Simulation summary

Calculations on the second transition state (TS2) on the pathway in which HF2⁻ attacks Ge(GeH3)(SiH3)(OH)-SiH3 (a cluster representing SiGe) in water and breaks its Ge–Si bond (3 further explicit waters, etchant at 1 mol/L, direct path with no adduct; at this point: 3 H transfers) with ωB97M-V/SMD//B3LYP-D4 yield an IAO-derived charge of the germanium center of 0.89 e and an IAO charge on the leaving Si of -0.03 e.